Relaxed structures from a DFT study of In on Hf's site next to S on O's site in HfO2 (P21/c)

They can include metastable forms and reference structures, such as a clean host or a free molecule. Learned potentials proposed many of the starting structures, and made any amorphous part.

A periodic cell (Hf47InO95S, charge +3), relaxed in HSE06:
144
Lattice="-4.2463 10.3485 -5.2284 4.2463 10.3485 5.2284 11.134 -5.1742 -5.2284" pbc="T T T"
Hf 7.766 7.658 -8.967
O 6.202 6.49 -8.075
O 6.6 3.812 -7.845
O 6.698 9.131 -7.761
In 8.156 5.118 -7.466
O 8.55 1.685 -7.088
O 3.46 6.825 -7.054
O 8.514 7.06 -7.026
Hf -0.018 7.952 -6.751
Hf 5.156 7.961 -6.843
Hf 7.354 0.251 -6.299
Hf 2.24 5.373 -6.326
Hf 2.218 10.508 -6.303
Hf 7.352 10.573 -6.311
O 9.081 9.518 -6.051
O 9.04 -0.862 -6.024
O -1.2 9.447 -5.978
O 3.93 9.432 -6.039
O 9.152 4.199 -5.916
O 4.163 4.289 -5.892
O 10.92 -3.823 -5.382
O 0.686 6.49 -5.367
O 10.91 1.313 -5.333
O 5.887 1.69 -5.322
O 10.862 6.49 -5.337
O 0.626 11.655 -5.318
O 5.754 11.677 -5.345
O 10.903 11.662 -5.337
S 6.844 5.278 -5.238
O 5.771 6.469 -5.236
O 1.13 9.002 -5.111
O 6.231 8.984 -5.125
O 8.092 0.871 -4.412
O 2.918 6.033 -4.4
O 2.935 11.196 -4.429
O 8.065 11.208 -4.415
O 7.924 5.952 -4.308
O -2.245 11.141 -4.274
Hf -0.385 10.141 -4.162
Hf 4.64 10.131 -4.164
Hf 9.8 10.125 -4.165
Hf 9.757 15.342 -4.186
Hf 9.804 -0.19 -4.145
Hf 9.914 4.909 -4.125
Hf 4.509 4.956 -3.967
Hf 12.07 2.344 -3.691
Hf 1.768 7.561 -3.69
Hf 12.021 7.565 -3.703
Hf 1.787 12.733 -3.694
Hf 6.834 12.709 -3.738
Hf 11.997 12.65 -3.741
Hf 6.962 2.314 -3.561
Hf 6.86 7.718 -3.551
O -1.588 13.81 -3.469
O 8.514 13.858 -3.462
O 8.61 -1.688 -3.401
O 8.59 3.5 -3.39
O 3.507 8.611 -3.407
O 8.634 8.602 -3.428
O 3.517 13.796 -3.429
O 3.431 3.432 -3.341
O -1.747 8.768 -3.303
O 5.338 1.216 -2.695
O 10.456 1.278 -2.725
O 0.206 6.429 -2.745
O 5.325 6.435 -2.676
O 10.425 6.432 -2.73
O 0.195 11.597 -2.719
O 5.296 11.591 -2.729
O 10.439 11.571 -2.738
O 5.357 16.766 -2.715
O 5.8 -1.29 -2.482
O 0.676 3.913 -2.506
O 5.797 3.883 -2.545
O 10.944 3.921 -2.515
O 0.66 9.078 -2.519
O 5.796 9.111 -2.48
O 10.933 9.101 -2.491
O 0.714 14.277 -2.523
O 5.827 14.264 -2.491
O 7.68 1.665 -1.788
O 12.767 1.727 -1.793
O 2.504 6.893 -1.802
O 12.75 6.908 -1.827
O 7.63 6.955 -1.755
O 2.509 12.072 -1.813
O 7.594 12.061 -1.85
O 2.53 17.225 -1.84
O 2.499 1.685 -1.749
Hf 9.269 13.099 -1.681
Hf -0.914 2.81 -1.54
Hf 4.219 2.763 -1.492
Hf 9.393 2.819 -1.514
Hf -0.835 7.901 -1.502
Hf 4.2 7.976 -1.489
Hf 9.385 8.006 -1.499
Hf 4.239 13.145 -1.529
Hf -0.875 13.178 -1.543
Hf 1.307 0.18 -1.075
Hf 1.352 5.365 -1.09
Hf 6.471 5.393 -1.071
Hf 11.582 5.417 -1.095
Hf 1.336 10.577 -1.085
Hf 6.431 10.578 -1.055
Hf 1.354 15.732 -1.103
O 3.081 4.316 -0.822
O 8.177 4.309 -0.81
O 13.304 4.332 -0.837
O 3.045 9.489 -0.803
O 8.201 9.544 -0.809
O 3.073 14.648 -0.809
O 4.89 6.513 -0.095
O 10.012 6.553 -0.101
O 4.874 11.684 -0.1
O 5.386 3.83 0.088
O 0.228 3.876 0.085
O 10.474 3.855 0.092
O 0.311 8.995 0.136
O 5.361 9.029 0.116
O 10.477 9.102 0.14
O 0.25 14.195 0.106
O 5.407 14.182 0.11
O 0.231 19.353 0.097
O 2.086 6.025 0.801
O 7.199 6.046 0.804
O 12.314 6.086 0.767
O 2.054 11.225 0.8
O 7.205 11.253 0.803
O 2.135 16.438 0.758
Hf 3.825 4.971 1.08
Hf 8.915 4.971 1.088
Hf 3.774 10.139 1.094
Hf 8.875 10.126 1.12
Hf 3.813 15.295 1.067
Hf 6.005 7.549 1.529
Hf 11.137 7.566 1.534
Hf 5.971 12.701 1.555
O 2.636 8.616 1.813
O 7.734 8.651 1.82
O 2.61 13.821 1.799
O 4.451 6.436 2.512
O 4.43 11.595 2.501
O 4.937 9.096 2.729
Hf 3.359 7.979 3.702

A periodic cell (Hf47InO95S, charge +1), relaxed in HSE06:
144
Lattice="-4.2463 10.3485 -5.2284 4.2463 10.3485 5.2284 11.134 -5.1742 -5.2284" pbc="T T T"
In 7.664 7.822 -9.019
O 6.13 6.434 -7.862
O 6.624 3.836 -7.71
O 6.634 9.154 -7.72
O 8.723 6.732 -7.052
O 8.516 1.706 -7.047
O 3.367 6.901 -7.026
Hf 5.07 2.776 -6.76
Hf -0.024 8.004 -6.735
Hf 5.101 7.959 -6.744
Hf 7.302 0.214 -6.329
Hf 7.251 5.301 -6.293
Hf 2.207 5.387 -6.321
Hf 2.248 10.573 -6.336
Hf 7.329 10.569 -6.313
O 8.993 -0.885 -6.037
O 9.026 4.249 -6.023
O 3.922 4.284 -6.011
O 9.035 9.411 -6.024
O 3.941 9.495 -6.033
O -1.219 9.587 -5.89
O 10.967 -3.856 -5.4
O 5.739 1.338 -5.335
O 10.885 1.364 -5.346
O 0.639 6.498 -5.337
O 5.74 6.493 -5.302
O 10.92 6.538 -5.34
O 0.638 11.647 -5.316
O 5.772 11.682 -5.349
O 10.9 11.705 -5.339
O 6.239 3.85 -5.104
O 1.198 8.965 -5.137
O 6.248 9.008 -5.114
O 8.099 6.09 -4.495
O 8.096 11.233 -4.45
O 8.051 0.908 -4.445
O 2.95 6.007 -4.418
O 2.952 11.21 -4.424
Hf 9.732 -0.167 -4.152
Hf 9.794 4.97 -4.158
Hf 4.662 4.948 -4.117
Hf -0.205 10.053 -4.091
Hf 4.68 10.127 -4.141
Hf 9.789 10.126 -4.138
Hf 9.82 15.33 -4.105
Hf 6.886 2.391 -3.685
Hf 12.012 2.382 -3.717
Hf 1.815 7.494 -3.69
Hf 6.898 7.539 -3.701
Hf 12.02 7.544 -3.695
Hf 1.82 12.737 -3.7
Hf 6.898 12.721 -3.716
Hf 12.051 12.705 -3.7
O -1.496 8.476 -3.493
O 8.598 -1.693 -3.407
O 3.486 3.438 -3.384
O 8.596 3.505 -3.398
O 3.514 8.612 -3.426
O 8.6 8.654 -3.393
O -1.564 13.799 -3.389
O 3.519 13.814 -3.419
O 8.596 13.83 -3.42
S -2.399 10.92 -3.181
O 5.325 1.267 -2.713
O 10.439 1.289 -2.74
O 0.231 6.401 -2.717
O 5.331 6.422 -2.715
O 10.451 6.425 -2.729
O 0.29 11.597 -2.713
O 5.324 11.607 -2.739
O 10.447 11.574 -2.732
O 5.299 16.809 -2.717
O 5.791 -1.24 -2.499
O 0.681 3.901 -2.519
O 5.794 3.915 -2.488
O 10.942 3.924 -2.507
O 0.749 9.07 -2.492
O 5.811 9.091 -2.497
O 10.923 9.073 -2.507
O 0.735 14.286 -2.493
O 5.822 14.282 -2.51
O 7.654 1.721 -1.822
O 12.77 1.695 -1.829
O 2.545 6.875 -1.813
O 7.655 6.857 -1.831
O 12.778 6.869 -1.831
O 7.632 12.03 -1.841
O 2.544 12.082 -1.798
O 2.504 17.292 -1.779
O 2.475 1.707 -1.725
Hf -0.916 2.818 -1.553
Hf 4.217 2.785 -1.504
Hf 9.371 2.821 -1.532
Hf -0.9 7.956 -1.536
Hf 4.253 7.966 -1.53
Hf 9.354 7.969 -1.525
Hf -0.774 13.227 -1.517
Hf 4.257 13.152 -1.528
Hf 1.257 0.158 -1.198
Hf 1.328 5.394 -1.098
Hf 6.463 5.38 -1.083
Hf 11.601 5.385 -1.082
Hf 1.363 10.577 -1.068
Hf 6.454 10.553 -1.083
Hf 1.365 15.763 -1.076
O 3.038 4.293 -0.792
O 8.174 4.296 -0.781
O 13.334 4.3 -0.781
O 8.156 9.445 -0.768
O 3.065 9.473 -0.814
O 3.079 14.673 -0.818
O 4.899 6.497 -0.113
O 10.029 6.503 -0.109
O 4.895 11.672 -0.124
O 0.139 3.958 0.013
O 5.362 3.828 0.115
O 10.5 3.848 0.103
O 0.237 9.045 0.102
O 5.368 9.004 0.118
O 10.477 9.022 0.117
O 0.255 14.222 0.111
O 5.376 14.177 0.11
O 0.305 19.414 0.146
O 2.061 6.042 0.796
O 7.216 6.066 0.809
O 12.353 6.071 0.798
O 2.084 11.224 0.799
O 7.198 11.23 0.811
O 2.062 16.352 0.815
Hf 3.789 4.968 1.076
Hf 8.936 4.972 1.087
Hf 3.783 10.124 1.06
Hf 8.914 10.142 1.095
Hf 3.805 15.303 1.08
Hf 6.025 7.539 1.523
Hf 11.144 7.555 1.53
Hf 6.014 12.724 1.53
O 2.606 8.629 1.81
O 2.611 13.801 1.8
O 7.695 8.692 1.884
O 4.457 6.435 2.499
O 4.447 11.587 2.46
O 4.903 9.085 2.713
Hf 3.322 7.956 3.701

A periodic cell (Hf47InO95S, charge -1), relaxed in HSE06:
144
Lattice="-4.2463 10.3485 -5.2284 4.2463 10.3485 5.2284 11.134 -5.1742 -5.2284" pbc="T T T"
In 7.731 7.864 -8.789
O 6.076 6.454 -7.89
O 6.697 3.902 -7.743
O 6.58 9.22 -7.679
O 8.511 1.731 -7.023
O 3.345 6.923 -7.01
Hf 5.124 2.831 -6.773
Hf -0.013 7.979 -6.754
O 8.425 7.116 -6.684
Hf 5.094 7.962 -6.734
Hf 7.363 5.442 -6.363
Hf 7.315 0.22 -6.326
Hf 2.209 5.387 -6.313
Hf 2.232 10.572 -6.325
Hf 7.33 10.602 -6.283
O 9.093 4.344 -6.09
O 9.014 -0.872 -6.038
O 3.927 4.304 -6.022
O -1.155 9.501 -6.012
O 3.936 9.506 -6.026
O 9.09 9.583 -6.028
O 10.76 -3.947 -5.537
O 5.748 1.341 -5.345
O 10.885 1.339 -5.343
O 0.638 6.489 -5.332
O 5.749 6.509 -5.312
O 10.905 6.496 -5.32
O 10.901 11.649 -5.341
O 0.635 11.653 -5.318
O 5.762 11.7 -5.337
O 6.249 3.848 -5.132
O 1.202 8.962 -5.136
O 6.24 9.024 -5.095
O 8.041 0.881 -4.431
O 8.022 5.95 -4.355
O 2.962 6.016 -4.418
O 2.942 11.213 -4.413
O 8.074 11.237 -4.394
Hf 9.869 15.365 -4.154
Hf 9.741 -0.182 -4.147
Hf 4.696 4.953 -4.144
Hf 9.786 4.963 -4.149
Hf -0.264 10.045 -4.11
Hf 4.676 10.138 -4.135
Hf 9.8 10.15 -4.138
S -2.505 10.93 -3.923
Hf 6.882 2.393 -3.709
Hf 12.016 2.38 -3.711
Hf 1.808 7.494 -3.687
Hf 6.909 7.534 -3.716
Hf 12.014 7.537 -3.698
Hf 1.776 12.734 -3.678
Hf 12.048 12.715 -3.716
Hf 6.917 12.755 -3.691
O -1.486 8.458 -3.485
O 8.589 -1.7 -3.409
O 8.627 3.432 -3.443
O 3.498 3.45 -3.394
O 3.511 8.613 -3.422
O 8.628 8.615 -3.441
O 3.512 13.797 -3.427
O 8.624 13.846 -3.415
O -1.526 13.881 -3.327
O 5.321 1.264 -2.723
O 10.431 1.307 -2.742
O 0.231 6.391 -2.707
O 5.33 6.425 -2.721
O 10.426 6.432 -2.732
O 0.239 11.58 -2.698
O 5.34 11.611 -2.733
O 10.462 11.611 -2.732
O 5.314 16.779 -2.73
O 5.796 -1.241 -2.508
O 0.683 3.894 -2.5
O 5.807 3.917 -2.501
O 10.925 3.937 -2.511
O 0.744 9.066 -2.495
O 5.812 9.098 -2.498
O 10.923 9.098 -2.506
O 0.758 14.273 -2.487
O 5.811 14.278 -2.499
O 2.498 1.701 -1.766
O 7.635 1.731 -1.813
O 12.737 1.734 -1.812
O 2.541 6.863 -1.805
O 7.626 6.913 -1.796
O 12.726 6.898 -1.826
O 2.539 12.061 -1.801
O 7.644 12.082 -1.807
O 2.513 17.247 -1.802
Hf -0.915 2.788 -1.53
Hf 4.221 2.79 -1.513
Hf 9.363 2.809 -1.541
Hf -0.894 7.961 -1.535
Hf 4.251 7.973 -1.531
Hf 9.359 7.971 -1.533
Hf 4.247 13.146 -1.529
Hf -0.91 13.177 -1.469
Hf 1.289 0.177 -1.147
Hf 1.326 5.37 -1.073
Hf 6.464 5.391 -1.094
Hf 11.593 5.383 -1.076
Hf 1.342 10.568 -1.071
Hf 6.471 10.571 -1.097
Hf 1.344 15.729 -1.085
O 3.043 4.283 -0.777
O 8.183 4.319 -0.819
O 13.27 4.272 -0.798
O 3.062 9.471 -0.812
O 8.188 9.487 -0.812
O 3.076 14.654 -0.805
O 4.903 6.513 -0.116
O 10.005 6.51 -0.112
O 4.901 11.676 -0.135
O 5.371 3.832 0.106
O 0.16 3.888 0.08
O 10.484 3.852 0.111
O 0.245 9.016 0.103
O 5.378 9.014 0.109
O 10.485 9.018 0.11
O 0.233 14.18 0.118
O 5.376 14.179 0.118
O 0.205 19.273 0.052
O 2.068 6.044 0.807
O 7.196 6.036 0.808
O 12.326 6.051 0.807
O 2.084 11.22 0.8
O 7.2 11.215 0.81
O 2.058 16.341 0.823
Hf 3.819 4.974 1.094
Hf 8.921 4.964 1.082
Hf 3.797 10.125 1.068
Hf 8.924 10.139 1.085
Hf 3.796 15.29 1.094
Hf 6.025 7.545 1.525
Hf 11.146 7.546 1.526
Hf 6.023 12.72 1.527
O 2.61 8.635 1.806
O 7.736 8.634 1.813
O 2.611 13.787 1.799
O 4.465 11.596 2.438
O 4.452 6.435 2.502
O 4.92 9.079 2.706
Hf 3.331 7.96 3.704

A periodic cell (Hf47InO95S, charge +3), relaxed in DD-r2SCAN (22% exact exchange):
144
Lattice="-4.2408 10.328 -5.2028 4.2408 10.328 5.2028 11.0645 -5.164 -5.2028" pbc="T T T"
Hf 7.702 7.648 -8.925
O 6.149 6.467 -8.025
O 6.547 3.805 -7.798
O 6.649 9.114 -7.728
In 8.094 5.117 -7.437
O 8.473 1.7 -7.031
O 3.412 6.827 -6.998
O 8.441 7.058 -6.976
Hf 5.115 7.939 -6.806
Hf -0.036 7.933 -6.72
Hf 7.294 0.244 -6.268
Hf 2.209 5.357 -6.292
Hf 2.188 10.484 -6.272
Hf 7.295 10.547 -6.281
O 8.99 -0.842 -6.011
O -1.202 9.447 -5.964
O 3.909 9.433 -6.027
O 9.034 9.521 -6.042
O 9.105 4.216 -5.902
O 4.124 4.295 -5.875
O 10.845 -3.814 -5.346
O 10.834 1.314 -5.3
O 5.824 1.674 -5.285
O 0.66 6.478 -5.336
O 10.789 6.481 -5.305
O 0.604 11.634 -5.288
O 10.826 11.642 -5.305
O 5.702 11.653 -5.313
S 6.793 5.263 -5.211
O 5.726 6.453 -5.207
O 1.113 8.98 -5.091
O 6.192 8.961 -5.106
O 8.019 0.847 -4.371
O 2.869 5.996 -4.353
O 2.891 11.15 -4.385
O 7.995 11.161 -4.373
O 7.865 5.923 -4.27
O -2.258 11.104 -4.235
Hf 9.698 15.311 -4.161
Hf 9.743 -0.187 -4.123
Hf 9.855 4.904 -4.104
Hf -0.394 10.121 -4.141
Hf 4.606 10.112 -4.141
Hf 9.74 10.107 -4.143
Hf 4.472 4.943 -3.943
Hf 11.997 2.342 -3.672
Hf 1.747 7.548 -3.672
Hf 11.95 7.552 -3.685
Hf 11.926 12.628 -3.718
Hf 1.765 12.71 -3.676
Hf 6.786 12.685 -3.719
Hf 6.912 2.312 -3.542
Hf 6.818 7.7 -3.54
O -1.573 13.754 -3.477
O 8.476 13.805 -3.463
O 8.573 -1.709 -3.401
O 8.549 3.476 -3.39
O 3.495 8.568 -3.41
O 8.598 8.559 -3.433
O 3.503 13.747 -3.431
O 3.422 3.395 -3.343
O -1.742 8.739 -3.296
O 5.295 1.212 -2.674
O 10.387 1.272 -2.706
O 0.189 6.415 -2.727
O 5.286 6.419 -2.661
O 10.36 6.416 -2.709
O 10.371 11.545 -2.717
O 0.178 11.569 -2.7
O 5.253 11.564 -2.71
O 5.317 16.732 -2.696
O 5.772 -1.284 -2.475
O 0.671 3.908 -2.497
O 5.766 3.877 -2.533
O 10.889 3.913 -2.506
O 0.656 9.062 -2.511
O 5.765 9.095 -2.474
O 10.877 9.084 -2.484
O 0.705 14.25 -2.514
O 5.795 14.238 -2.485
O 7.62 1.684 -1.759
O 12.681 1.746 -1.764
O 2.467 6.906 -1.77
O 12.667 6.915 -1.798
O 2.474 12.071 -1.784
O 7.531 12.06 -1.821
O 2.497 17.212 -1.812
O 2.463 1.704 -1.717
O 7.573 6.96 -1.729
Hf 9.217 13.07 -1.667
Hf -0.913 2.801 -1.531
Hf 4.193 2.754 -1.481
Hf 9.343 2.81 -1.506
Hf -0.837 7.886 -1.493
Hf 4.177 7.957 -1.481
Hf 9.335 7.984 -1.491
Hf -0.876 13.146 -1.534
Hf 4.213 13.116 -1.52
Hf 1.294 0.176 -1.069
Hf 1.339 5.353 -1.086
Hf 6.434 5.378 -1.066
Hf 11.521 5.4 -1.09
Hf 1.325 10.552 -1.08
Hf 6.393 10.552 -1.051
Hf 1.34 15.698 -1.097
O 13.253 4.344 -0.851
O 3.082 4.336 -0.844
O 8.149 4.322 -0.824
O 3.044 9.493 -0.819
O 8.176 9.548 -0.828
O 3.069 14.64 -0.824
O 4.86 6.503 -0.09
O 9.956 6.538 -0.096
O 4.842 11.662 -0.094
O 5.364 3.82 0.085
O 10.43 3.844 0.088
O 0.231 3.866 0.08
O 0.316 8.975 0.131
O 5.341 9.008 0.112
O 10.432 9.075 0.134
O 5.384 14.149 0.106
O 0.255 14.165 0.102
O 0.234 19.313 0.098
O 2.06 5.987 0.819
O 7.151 6.014 0.819
O 12.241 6.05 0.783
O 2.031 11.179 0.817
O 7.155 11.206 0.818
O 2.112 16.386 0.773
Hf 3.809 4.965 1.075
Hf 8.876 4.964 1.084
Hf 3.759 10.121 1.09
Hf 8.84 10.113 1.111
Hf 3.799 15.268 1.063
Hf 5.98 7.538 1.521
Hf 11.086 7.553 1.527
Hf 5.943 12.677 1.547
O 2.644 8.574 1.784
O 7.718 8.616 1.791
O 2.616 13.772 1.773
O 4.429 6.421 2.505
O 4.409 11.569 2.495
O 4.925 9.08 2.713
Hf 3.353 7.958 3.685

A periodic cell (Hf47InO95S, charge +1), relaxed in DD-r2SCAN (22% exact exchange):
144
Lattice="-4.2408 10.328 -5.2028 4.2408 10.328 5.2028 11.0645 -5.164 -5.2028" pbc="T T T"
In 7.597 7.805 -8.975
O 6.073 6.423 -7.824
O 6.569 3.832 -7.675
O 6.584 9.139 -7.686
O 8.439 1.723 -6.998
O 8.645 6.729 -7.033
O 3.315 6.909 -6.973
Hf 5.025 2.769 -6.726
Hf 5.056 7.944 -6.711
Hf -0.045 7.986 -6.7
Hf 7.245 0.214 -6.298
Hf 7.194 5.289 -6.263
Hf 2.175 5.376 -6.29
Hf 7.27 10.547 -6.283
Hf 2.216 10.551 -6.307
O 8.943 -0.861 -6.026
O 3.897 4.298 -5.999
O 8.972 4.254 -6.002
O 8.979 9.403 -6.011
O 3.919 9.5 -6.022
O -1.222 9.581 -5.874
O 10.887 -3.842 -5.363
O 5.687 1.339 -5.304
O 10.807 1.364 -5.315
O 0.612 6.49 -5.305
O 5.689 6.483 -5.274
O 10.84 6.527 -5.313
O 0.616 11.629 -5.289
O 5.718 11.663 -5.317
O 10.822 11.683 -5.308
O 6.195 3.841 -5.081
O 1.183 8.948 -5.119
O 6.206 8.99 -5.093
O 8.037 6.07 -4.465
O 7.983 0.889 -4.404
O 2.904 5.976 -4.376
O 2.906 11.165 -4.382
O 8.027 11.194 -4.412
Hf 9.675 -0.162 -4.131
Hf 4.625 4.942 -4.095
Hf 9.735 4.964 -4.138
Hf -0.212 10.039 -4.074
Hf 4.645 10.112 -4.119
Hf 9.729 10.111 -4.119
Hf 9.757 15.304 -4.085
Hf 6.838 2.391 -3.667
Hf 11.94 2.382 -3.699
Hf 1.792 7.484 -3.673
Hf 6.849 7.53 -3.682
Hf 11.947 7.535 -3.679
Hf 1.799 12.717 -3.684
Hf 6.848 12.701 -3.698
Hf 11.979 12.685 -3.681
O -1.491 8.449 -3.491
O 8.558 -1.708 -3.409
O 3.471 3.412 -3.384
O 8.552 3.486 -3.394
O 3.5 8.575 -3.429
O 8.558 8.623 -3.39
O -1.558 13.754 -3.394
O 3.506 13.767 -3.42
O 8.553 13.784 -3.421
S -2.396 10.893 -3.174
O 5.283 1.264 -2.696
O 10.372 1.287 -2.721
O 0.213 6.389 -2.699
O 5.289 6.409 -2.697
O 10.384 6.413 -2.712
O 0.278 11.575 -2.697
O 5.28 11.583 -2.719
O 10.379 11.552 -2.713
O 5.258 16.776 -2.699
O 5.76 -1.234 -2.492
O 0.674 3.899 -2.511
O 5.761 3.912 -2.48
O 10.886 3.92 -2.5
O 0.742 9.057 -2.484
O 5.779 9.077 -2.489
O 10.867 9.06 -2.5
O 0.726 14.262 -2.487
O 5.791 14.259 -2.502
O 7.594 1.741 -1.793
O 12.688 1.712 -1.803
O 2.508 6.887 -1.785
O 7.597 6.863 -1.806
O 12.694 6.879 -1.804
O 7.571 12.028 -1.814
O 2.51 12.084 -1.769
O 2.468 17.279 -1.751
O 2.444 1.724 -1.7
Hf -0.916 2.812 -1.544
Hf 4.192 2.779 -1.496
Hf 9.32 2.816 -1.522
Hf -0.9 7.94 -1.529
Hf 4.227 7.95 -1.521
Hf 9.303 7.953 -1.517
Hf 4.232 13.125 -1.519
Hf -0.776 13.197 -1.516
Hf 1.246 0.161 -1.188
Hf 1.315 5.382 -1.093
Hf 6.424 5.368 -1.077
Hf 11.538 5.375 -1.078
Hf 6.415 10.53 -1.078
Hf 1.351 10.555 -1.064
Hf 1.351 15.73 -1.071
O 3.035 4.308 -0.808
O 8.142 4.31 -0.792
O 13.278 4.314 -0.796
O 8.125 9.447 -0.78
O 3.062 9.479 -0.828
O 3.074 14.668 -0.833
O 4.866 6.49 -0.107
O 9.971 6.494 -0.104
O 4.861 11.654 -0.116
O 0.143 3.948 0.011
O 5.34 3.822 0.11
O 10.453 3.841 0.098
O 0.241 9.026 0.096
O 5.346 8.986 0.114
O 10.431 9.004 0.112
O 0.257 14.192 0.103
O 5.354 14.15 0.105
O 0.306 19.374 0.141
O 2.037 6.011 0.81
O 7.166 6.036 0.825
O 12.277 6.041 0.811
O 2.058 11.182 0.814
O 7.148 11.19 0.825
O 2.037 16.302 0.828
Hf 3.772 4.963 1.071
Hf 8.895 4.968 1.083
Hf 3.767 10.11 1.057
Hf 8.873 10.127 1.09
Hf 3.788 15.278 1.076
Hf 5.994 7.529 1.517
Hf 11.09 7.546 1.523
Hf 5.984 12.705 1.522
O 2.611 8.594 1.784
O 2.617 13.755 1.773
O 7.674 8.658 1.859
O 4.433 6.422 2.492
O 4.423 11.566 2.456
O 4.891 9.073 2.697
Hf 3.318 7.941 3.684

A periodic cell (Hf47InO95S, charge -1), relaxed in DD-r2SCAN (22% exact exchange):
144
Lattice="-4.2408 10.328 -5.2028 4.2408 10.328 5.2028 11.0645 -5.164 -5.2028" pbc="T T T"
In 7.657 7.842 -8.752
O 6.017 6.441 -7.85
O 6.637 3.895 -7.708
O 6.528 9.203 -7.646
O 8.432 1.751 -6.971
O 3.293 6.93 -6.957
Hf 5.077 2.821 -6.738
Hf 5.048 7.947 -6.699
Hf -0.035 7.961 -6.719
O 8.34 7.124 -6.629
Hf 7.257 0.218 -6.295
Hf 2.176 5.375 -6.281
Hf 7.305 5.428 -6.333
Hf 2.199 10.549 -6.295
Hf 7.271 10.577 -6.254
O 9.04 4.353 -6.073
O 8.965 -0.847 -6.027
O 3.901 4.316 -6.009
O -1.16 9.5 -5.995
O 3.91 9.509 -6.014
O 9.041 9.586 -6.017
O 10.69 -3.925 -5.489
O 5.695 1.343 -5.313
O 10.807 1.34 -5.31
O 0.61 6.48 -5.299
O 5.696 6.498 -5.282
O 10.827 6.486 -5.289
O 0.61 11.634 -5.288
O 10.824 11.633 -5.307
O 5.709 11.68 -5.304
O 6.208 3.841 -5.112
O 1.185 8.943 -5.116
O 6.197 9.007 -5.075
O 7.97 0.859 -4.39
O 2.918 5.985 -4.378
O 2.896 11.17 -4.371
O 8.003 11.192 -4.353
O 7.954 5.92 -4.317
Hf 9.682 -0.177 -4.124
Hf 4.66 4.948 -4.122
Hf 9.724 4.957 -4.127
Hf -0.272 10.031 -4.09
Hf 4.639 10.122 -4.112
Hf 9.738 10.134 -4.118
Hf 9.8 15.336 -4.131
S -2.504 10.901 -3.881
Hf 6.834 2.394 -3.691
Hf 11.942 2.379 -3.691
Hf 1.784 7.483 -3.668
Hf 6.863 7.523 -3.702
Hf 11.941 7.528 -3.68
Hf 1.753 12.714 -3.659
Hf 6.866 12.731 -3.673
Hf 11.976 12.696 -3.696
O -1.478 8.426 -3.483
O 8.549 -1.714 -3.41
O 3.481 3.426 -3.393
O 8.586 3.406 -3.442
O 3.495 8.577 -3.422
O 8.589 8.578 -3.443
O 3.495 13.752 -3.426
O 8.579 13.797 -3.416
O -1.526 13.828 -3.329
O 5.28 1.261 -2.705
O 10.364 1.303 -2.722
O 0.213 6.378 -2.687
O 5.288 6.411 -2.702
O 10.36 6.418 -2.712
O 0.224 11.558 -2.678
O 5.294 11.587 -2.712
O 10.394 11.588 -2.714
O 5.271 16.745 -2.71
O 5.763 -1.235 -2.5
O 0.676 3.891 -2.491
O 5.773 3.913 -2.493
O 10.867 3.932 -2.503
O 0.737 9.052 -2.486
O 5.78 9.082 -2.49
O 10.865 9.083 -2.498
O 0.744 14.25 -2.479
O 5.778 14.253 -2.491
O 7.575 1.751 -1.784
O 12.652 1.755 -1.782
O 2.506 6.871 -1.777
O 7.568 6.92 -1.771
O 12.644 6.907 -1.797
O 2.505 12.06 -1.771
O 7.583 12.078 -1.78
O 2.478 17.233 -1.774
O 2.467 1.715 -1.742
Hf -0.915 2.782 -1.52
Hf 4.195 2.783 -1.504
Hf 9.311 2.803 -1.53
Hf -0.895 7.944 -1.526
Hf 4.225 7.955 -1.522
Hf 9.307 7.954 -1.525
Hf -0.918 13.146 -1.463
Hf 4.22 13.12 -1.519
Hf 1.277 0.178 -1.135
Hf 1.312 5.358 -1.066
Hf 6.424 5.38 -1.089
Hf 11.528 5.372 -1.071
Hf 1.329 10.546 -1.064
Hf 6.431 10.547 -1.091
Hf 1.328 15.696 -1.077
O 3.036 4.294 -0.788
O 8.151 4.332 -0.831
O 13.215 4.288 -0.813
O 3.057 9.475 -0.824
O 8.156 9.49 -0.825
O 3.068 14.647 -0.817
O 4.869 6.502 -0.109
O 9.946 6.501 -0.105
O 4.867 11.656 -0.125
O 0.206 19.238 0.049
O 5.348 3.824 0.103
O 10.435 3.843 0.107
O 0.162 3.881 0.077
O 0.247 8.997 0.099
O 5.355 8.996 0.105
O 10.437 9 0.105
O 0.234 14.151 0.113
O 5.353 14.151 0.113
O 2.043 6.012 0.824
O 7.146 6.007 0.822
O 12.25 6.02 0.822
O 2.058 11.178 0.817
O 7.151 11.174 0.823
O 2.032 16.29 0.84
Hf 3.798 4.964 1.093
Hf 8.879 4.959 1.079
Hf 3.781 10.11 1.066
Hf 8.881 10.124 1.081
Hf 3.779 15.265 1.091
Hf 5.995 7.534 1.518
Hf 11.091 7.536 1.52
Hf 5.993 12.698 1.521
O 2.614 8.597 1.78
O 7.714 8.599 1.789
O 2.615 13.741 1.773
O 4.44 11.574 2.438
O 4.427 6.422 2.497
O 4.908 9.067 2.69
Hf 3.325 7.943 3.687
